{"compound": "the reaction HMe-amd* → Me-amd* + H* on Ru/Si-terminated CsCl-type RuSi(110)", "system": "HMe-amd: N,N'-dimethylacetamidine, Me-amd: N,N'-dimethylacetamidinate", "method": "rev-vdW-DF2", "length of the breaking N-H bond in the transition state [Å]": 1.40, "absolute value of the transition-state imaginary frequency, frozen slab [cm⁻¹]": 1169, "net charge on the adsorbate at the saddle point (Bader partitioning) [e]": -0.43, "zero-point energy correction to the forward activation energy [eV]": -0.17}
{"compound": "the gas-phase ion-pair formation e⁻ + TeHPh → TeH⁻ + Ph⁺ + e⁻", "method": "ωB97M-V//ωB97X-D3(BJ)", "remark": "not checked against measurements", "Eth (thermochemical, 0 K) [eV]": 8.75}
{"compound": "gaseous Ga(nacnac)3", "system": "nacnac: N,N'-dimethyl-2,4-pentanediiminato", "method": "PBE0-D3(BJ)", "molecular dipole moment [D]": 0.06, "highest occupied molecular orbital (HOMO) energy [eV]": -4.98, "computed E_LUMO − E_HOMO [eV]": 4.51, "zero-point vibrational energy [kJ/mol]": 1535.9, "entropy at 298 K and standard pressure [J/(mol K)]": 822, "harmonic vibrational frequency of the most intense IR band [cm⁻¹]": 1587}
{"compound": "ordinary Si–Si bond in the vicinity of the interface of nitrided SiO2 with (001) silicon", "system": "1.2 Å into the Si from interface 1, total charge 0, reaction: Si-Si + HF → Si-F + H-Si", "method": "r²SCAN", "remark": "one path at one site in one model; not checked against measurements", "EIS relative to neutral site + HF(g) [eV]": -0.40, "saddle-point energy relative to the neutral site and HF at infinite separation [eV]": 1.09, "final-state energy on the reaction path, measured from the unreacted neutral site and isolated HF [eV]": -0.67}
{"compound": "HfZrO4", "space_group": "Pc", "system": "Fe on Hf's site, polar orthorhombic phase, Hf and Zr in alternate (001) planes, charge 0, spin 3, about C1 symmetry, nucleus: O with 1 Fe at 2.08 Å, 2 Zr at 2.11 to 2.24 Å and 1 Hf at 2.23 Å, 2.08 Å from the atom with the most spin", "method": "r²SCAN on HSE06 geometries", "remark": "a lower, rearranged state exists; in a test radical the isotropic part was over 25% off the all-electron value", "isotropic ¹⁷O hyperfine constant A_iso [MHz]": -9.53, "anisotropic ¹⁷O hyperfine coupling constant b (A∥ = a + 2b) [MHz]": -2.62}
{"compound": "IrSi(011) surface reaction SiH3OC(CH3)(CHC(CH3)(O)) → SiH2OC(CH3)(CHC(CH3)(O)) + H (all species adsorbed, Si termination, axes b < a < c)", "method": "RPBE//rev-vdW-DF2", "remark": "the saddle has no imaginary mode on a rigid slab; it probably has a faster way to split; the saddle is mainly another motion than the bond's breaking", "saddle-point energy with respect to the gaseous reactant [eV]": -0.02}
{"compound": "clean copper (111) surface", "system": "reaction CH3S* + H2 → MeSH + H* at a full inhibitor layer of methanethiol (bound by MeSH → CH3S* + ½ H2; 6.1 per nm²), 1.48 nm² cell", "method": "r²SCAN+rVV10", "H–S separation at the saddle point for the bond that forms [Å]": 1.66, "interatomic H–H distance at the TS for a bond that breaks [Å]": 1.07, "smallest of the 3 scissile sulfur–copper bond distances at the transition state [Å]": 2.31, "longest of the 3 scissile S–Cu bond lengths in the TS geometry [Å]": 3.06, "lower bound for the imaginary normal-mode frequency of the first-order saddle point [cm⁻¹]": 950, "ZPE correction to ETS (reference: separated reactants) [eV]": 0.02}
{"compound": "OH-terminated a-MoO3 (4.1 OH/nm²) as a model for molybdenum native oxide", "system": "reaction Ru(tmm)(CO)3 → Ru(tmm)(CO)2* + CO (Ru(tmm)(CO)3 = tricarbonyl(trimethylenemethane)ruthenium) at a full inhibitor layer of acetic acid (bound by AcOH + OH* → C2H3O2* + H2O; 4.1 per nm²), less one molecule per cell,, 1.46 nm² cell", "method": "HSE06-D3(BJ)//r²SCAN+rVV10", "remark": "not checked against measurements; a structure isn't fully relaxed; one patch of a glass that a learned potential made; the reference layer relaxed to a lower form; the separated products may be too high", "reaction energy from the separated reactants to the separated products [eV]": 0.69}
{"compound": "C6H6 adsorbed on Mo(110)", "method": "detailed balance with unit sticking on rev-vdW-DF2", "remark": "this method missed its lab check on binding energies", "log10 k_des(200 °C) in s⁻¹": -10.3, "log10 k_des(300 °C) in s⁻¹": -5.6, "log10 k_des(400 °C) in s⁻¹": -2.4}
{"compound": "baddeleyite-type hafnia", "system": "Mg_i", "method": "r²SCAN with HSE06 band edges + a polaron self-interaction correction", "remark": "the carriers may be the host's own; a lower state may be missing; such peaks were too low in GaN", "PL band maximum ħω_max for radiative capture of a VBM hole in charge state +1 [eV]": 3.92}
{"compound": "amorphous SiO2", "system": "reaction Si-O + CH3OH → Si-OCH3 + H-O of one molecule with one Si-O bond, at the bond with the lowest transition state found", "method": "r²SCAN on r²SCAN+rVV10 geometries", "remark": "barely checked against measurements; a learned potential made the glass; probably about 0.2 eV too low, to judge by coupled cluster on molecules", "transition-state energy above the molecule's lowest state beside the bond [eV]": 0.50}
{"compound": "P42/nmc ZrO2 containing 12.5 cation% Y, 6.25 cation% Ge and compensating vacancies on 3.12% of O sites", "system": "stress-free, one quasi-random Zr26Y4Ge2O62 cell", "method": "LDA", "remark": "not checked against measurements", "shortest lattice parameter of the pseudocubic cell [Å]": 5.052, "intermediate-length cell edge in the pseudocubic setting [Å]": 5.076, "largest pseudocubic lattice parameter [Å]": 5.093}
{"compound": "bare RuAl(110)", "system": "Cl atom (bonded to Si) of intact adsorbed SiMeCl3, coverage 1.00 per nm²", "method": "r²SCAN on r²SCAN+rVV10 geometries", "remark": "at best metastable, as a reacted form is lower; the hole is probably overscreened in this small cell; a charge-transfer final state, so the main line may lie higher", "Bader atomic charge q(Cl) in the core-hole final state, hole charge counted [e]": -0.11, "adsorbate's uptake of Bader electrons in response to core ionisation (overstates the charge transfer)": 0.64}
{"compound": "gas-phase ligand-exchange reaction SiF4 + Al(CH3)3 → SiF3CH3 + Al(CH3)2F", "method": "ωB97X-D3(BJ)", "r(Si–C) for the bond formed in the first product [Å]": 1.83, "Si–C Mayer bond order in the first product (new bond)": 1.18, "q_Hirshfeld(Si) in product 1 [e]": 0.59, "interatomic distance R(Al-F) of the newly created bond in the second product [Å]": 1.67, "second-product Mayer bond order for the newly created Al–F bond": 1.06, "Hirshfeld charge of the aluminum atom in the second product [e]": 0.65}
{"compound": "gaseous BFBr⁺", "system": "singlet, cation of: bromofluoroboron", "method": "ωB97X-D3(BJ)", "energy of zero-point vibrations [eV]": 0.193}
{"compound": "Bi2CuZr6", "space_group": "P-62m, hexagonal", "system": "r2SCAN structure", "method": "HSE06", "G/A (ballistic) across (0001) [×10¹⁵ S/m²]": 0.643, "G/A (ballistic) across (10-10) [×10¹⁵ S/m²]": 0.202, "G/A (ballistic) across (11-20) [×10¹⁵ S/m²]": 0.204, "G/A (ballistic) across (10-11) [×10¹⁵ S/m²]": 0.571}
{"compound": "gas-phase reaction ZnCl(OiPr) → ZnCl + OiPr", "method": "ωB97M-V//PBE0-D3(BJ)", "remark": "not checked against measurements; unsure, as CCSD(T) disagrees", "bond dissociation energy at 298 K (as an enthalpy) [kJ/mol]": 349.2, "ΔrG (298 K, 1 bar) [kJ/mol]": 300, "ΔrG (500 K, 1 bar) [kJ/mol]": 265, "ΔrG (700 K, 1 bar) [kJ/mol]": 230}
{"compound": "SiHF2* dissociation to SiF2* + H* at the (111) surface of rhodium", "method": "rev-vdW-DF2", "remark": "the saddle is mainly another motion than the bond's breaking", "length of the breaking Si-H bond in the transition state [Å]": 1.50, "absolute value of the transition-state imaginary frequency, frozen slab [cm⁻¹]": 29, "net charge on the adsorbate at the saddle point (Bader partitioning) [e]": 0.27, "zero-point energy correction to the forward activation energy [eV]": -0.01}
{"compound": "amorphous InGaZnO4 of low density (5.53 g/cm³)", "system": "O atom (bonded to 1 In, 1 Ga and 2 Zn; 3.59 Å from the defect) at an O vacancy holding one H (charge +1; as H on metal; the missing O was bonded to 2 In and 1 Ga; nearest metals In at 2.1 Å, In at 2.2 Å, Ga at 2.9 Å, Zn at 3.8 Å and Zn at 4.1 Å)", "method": "LAK on r²SCAN geometries", "remark": "such values missed their lab check; a learned potential made the glass", "¹⁷O C_Q [MHz]": -2.74}
{"compound": "nickeline (nickel arsenide)", "system": "r2SCAN structure", "method": "r²SCAN + spin-orbit coupling", "remark": "the lattice has imaginary phonons at 295 K in one or more functionals", "G/A (ballistic) across (0001) [×10¹⁵ S/m²]": 0.984, "G/A (ballistic) across (10-10) [×10¹⁵ S/m²]": 0.852, "G/A (ballistic) across (11-20) [×10¹⁵ S/m²]": 0.878, "G/A (ballistic) across (10-11) [×10¹⁵ S/m²]": 0.872}
{"compound": "W self-adatom on W(110) with 25 at.% In in the outermost layer", "method": "transition-state theory on PBEsol with r²SCAN+rVV10's prefactor", "remark": "not checked against measurements; the adatom is metastable, as it's lower once it enters or rearranges the surface; the added element's arrangement is assumed", "hop frequency per pathway in the easiest direction at 25 °C [s⁻¹]": 6.5e-33, "hop frequency per pathway in the easiest direction at 100 °C [s⁻¹]": 7.1e-24, "hop frequency per pathway in the easiest direction at 250 °C [s⁻¹]": 1.4e-13, "hop frequency per pathway in the easiest direction at 400 °C [s⁻¹]": 7.3e-08}
{"compound": "silicon dangling bond back-bonded to three oxygen atoms near the interface of SiO2 with Si0.75Ge0.25(001) coherently strained to Si", "system": "3.6 Å into the amorphous SiO2 from interface 2", "method": "HISS", "remark": "one site in one model; shallow levels aren't counted", "stable charge state q at EF = EV (Si0.75Ge0.25) [e]": 1, "q(EF = E_CBM), Si0.75Ge0.25 [e]": 0.00}
{"compound": "COOH* dissociation to COH* + O* at the (0001) surface of ruthenium", "method": "rev-vdW-DF2", "remark": "this method missed its lab check", "activation energy from the adsorbed reactant [eV]": 1.15}
{"compound": "H-covered Si(001)-2×1 with rebonded SB steps", "system": "reaction Si3H8(g) + H* → SiH3* + Si2H6(g) (exchange with a surface group; the molecule's Si atom gives one of its own H atoms to the leaving group, and takes the surface's) at a surface Si atom that is rebonded to a step, 4.73 nm² cell", "method": "transition-state theory on HSE06-D3(BJ)//r²SCAN+rVV10", "remark": "not checked against measurements; a lower path may exist", "log k (base 10, s⁻¹) referenced to the adsorbed state, T = 800 °C": 3.8, "log k (base 10, s⁻¹) referenced to the adsorbed state, T = 1000 °C": 5.2}
{"compound": "bare β-Si3N4(0001)", "system": "In atom (bonded to 2 C, and to N of the surface) of intact adsorbed InMe3, coverage 0.67 per nm²", "method": "r²SCAN on r²SCAN+rVV10 geometries", "remark": "the surface is metastable, as it has a lower form; partly dissociated, with a bond stretched by over 18%; at best metastable, as a reacted form is lower", "ground-state q_Bader(In) [e]": 1.30, "Bader atomic charge q(In) in the core-hole final state, hole charge counted [e]": 1.67, "adsorbate's uptake of Bader electrons in response to core ionisation (overstates the charge transfer)": 0.25}
{"compound": "NH3 adsorbed at the bare (001) face of monoclinic WO3", "system": "coverage 0.92 per nm², intact", "method": "RPBE-D3//r²SCAN+rVV10", "adsorption energy, negative when adsorption is favourable [eV]": -1.20}
{"compound": "polar orthorhombic (Pca21) ZrO2 with Se on 6.25% of the anion sites", "system": "stress-free, Zr32O60Se4 cell, single domain, axis 1 the long one and 3 along the polarization as counted from fluorite", "method": "PBEsol", "remark": "not checked against measurements", "piezoelectric coefficient e33 [C m⁻²]": -2.01, "piezoelectric coefficient e31 [C m⁻²]": -1.31, "piezoelectric coefficient e32 [C m⁻²]": -1.19, "piezoelectric coefficient e15 [C m⁻²]": -0.16, "piezoelectric coefficient e24 [C m⁻²]": 0.30}
{"compound": "gaseous SnF(NH2)", "system": "name: amidofluorotin", "method": "PBE0-D3(BJ)//ωB97X-D3(BJ)", "remark": "not checked against measurements", "vertical ionisation energy (VIE) [eV]": 9.76, "adiabatic ionization potential [eV]": 8.99, "vertical first electron affinity [eV]": 0.29, "electron affinity (adiabatic) [eV]": 0.59, "VDE of the anion [eV]": 1.12}
{"compound": "gaseous SeBr(NH2)", "system": "name: amidobromoselenium", "method": "ωB97M-V//ωB97X-D3(BJ)", "Se 4p AO contribution to the ionized MO (vertical ionization) [%]": 71, "Br 4p AO contribution to the ionized MO (vertical ionization) [%]": 26, "√⟨r²⟩ of the orbital emptied upon vertical ionization [Å]": 1.7}
{"compound": "(213) twinning boundary of C11b WSi2", "method": "LAK + Landauer transport", "remark": "the same calculation in r2SCAN missed its lab check on pure metals' clean boundaries; sensitive to the cell, as the crystal has few channels", "Sharvin-corrected specific resistance [fΩ m²]": 17.0, "mean electron reflection probability [%]": 70.8, "Landauer conductance per unit cross-sectional area [×10¹⁵ S/m²]": 0.04172}
{"compound": "beta-gallium(III) oxide", "space_group": "C2/m, monoclinic", "system": "V_Ga, on the Ga site with 4 O neighbours at a mean 1.84 Å, net spin 3 μB at charge +2 and 2 μB at charge +1", "method": "HISS", "remark": "the same atoms are lower as another defect; the spin is unsure; such values missed their lab check", "ΔE_rel at q = +2, initial geometry q = +1 [eV]": 1.29, "Huang–Rhys factor in charge state +2, starting from the geometry of charge state +1": 35, "accepting-mode phonon energy ħΩ for charge state +2, along the +2/+1 configuration coordinate [meV]": 32, "ΔE_rel at q = +1, initial geometry q = +2 [eV]": 1.75, "Huang–Rhys factor in charge state +1, starting from the geometry of charge state +2": 45, "accepting-mode phonon energy ħΩ for charge state +1, along the +2/+1 configuration coordinate [meV]": 35}
{"compound": "the gas-phase ion-pair formation e⁻ + PH(NMe2) → PH⁻ + NMe2⁺ + e⁻", "method": "r²SCAN-D4//ωB97X-D3(BJ)", "remark": "not checked against measurements; a ground state's spin is unsure; the ion is taken intact, though it has a lower isomer", "Eth (thermochemical, 0 K) [eV]": 10.37}